DFT results

crystal  space group  case  theory  remark  result
Sr$_2$ScSbO$_6$  I4/m  -  GGA-PBEsol  -  mean electron mass 0.60 electron masses
SiH$_3$Br  Cmc2$_1$  at a pressure of 4 GPa  PBE0  -  computed smallest direct gap 6.488 eV
WNb$_2$Si$_2$  P4/mbm  -  DFT-LDA  -  energy of formation -0.55 eV per atom
Hg$_3$As$_2$I$_2$  C2/m  at a pressure of 2 GPa  r²SCAN+D3(BJ)  -  longest distance from Hg to its first shell of neighbours 3.024 Å; change in volume -6.566 %
CaPbSn$_2$Te$_4$  P2/m  -  PET-OMAD-S (machine-learned potential)  -  shear modulus (Hill average) 22.08 GPa; Young's modulus (Hill average) 56.03 GPa; Poisson's ratio (Hill average) 0.269; longitudinal speed of sound in a polycrystal 3.293 km/s; transverse speed of sound in a polycrystal 1.851 km/s; elastic Debye temperature 193.0 K
BiCuO$_4$  Cmmm  (001) biaxial strain, ε = -0.5%  MGGAC  -  density of states within about 0.2 eV of the Fermi level 0.393 states/eV per atom
AuGeAs$_2$  C2/m  at a pressure of 10 GPa  HSE  without LO-TO splitting  top optical phonon 264 cm⁻¹
ordered Zn$_{0.75}$Cd$_{0.25}$Te  P$\bar{4}$3m  -  r²SCAN  -  volume 30.2 Å³ per atom
TiW$_6$Ga  Amm2  -  r²SCAN  -  energy of formation 0.03 eV per atom
K$_2$Mg$_2$SbP  P4mm  SL with (m, n) = (1, 1)  AM05  -  volume 28.4 Å³ per atom
HfAuAl  P$\bar{6}$m2  -  r²SCAN  -  volume 17.9 Å³ per atom
Mo$_2$IrNi  P4/mmm  -  r²SCAN  -  bulk modulus 292 GPa
WO$_2$  I4/mmm  -  r²SCAN  -  density of states within about 0.4 eV of the Fermi level 1.286 states/eV per atom
SnGe3  Cmcm  -  GGA-PBEsol  without LO-TO splitting  top optical phonon 262 cm⁻¹
Cd$_3$Hg$_3$Se$_2$Te$_4$  Cm  +2.4% [010] uniaxial strain, lateral dimensions fixed  Stillinger-Weber (force field)  -  lowest optical phonon at the zone centre (negative if imaginary) 40.81 cm⁻¹
Ge$_2$Sn$_4$Se$_5$Te  P3m1  (11$\bar{2}$0) biaxial strain, ε = -1.5%  r²SCAN  -  lattice constant a 4.128 Å; lattice constant c 21.50 Å; density 5.913 g/cm³; mean distance to the nearest neighbour 2.796 Å; shortest distance from Ge to its first shell of neighbours 2.694 Å; longest distance from Ge to its first shell of neighbours 3.102 Å
In$_2$PbICl$_5$  P1  -  r²SCAN  -  energy of formation -1.19 eV per atom
IrRh$_3$  Pmmm  -  HSE  -  energy of formation -0.01 eV per atom
ordered Cd$_{0.8}$Zn$_{0.2}$Te  I$\bar{4}$m2  -  GGA-PBEsol  -  energy of formation -0.38 eV per atom
ordered In$_{0.5}$Al$_{0.5}$S  I4/mcm  -  DFT-LDA  -  density of states within about 0.2 eV of the Fermi level 0.051 states/eV per atom
Mn4CP  I422  -  HSE  doubtful: it relaxed to a cell whose proportions differ from the given one's by over 8%  net moment 2.34 μB per atom
TiMo$_2$CN$_2$  Cm  -  TM  -  density of states within about 0.2 eV of the Fermi level 0.173 states/eV per atom
Y$_2$O$_2$Te  I4/mmm  (110) biaxial strain, ε = -1.6%  GGA-PBEsol  -  computed band gap 1.03 eV
MgCd$_2$HgTe$_4$  Pm  -  GLLB-SC  -  mean electron mass 0.08 electron masses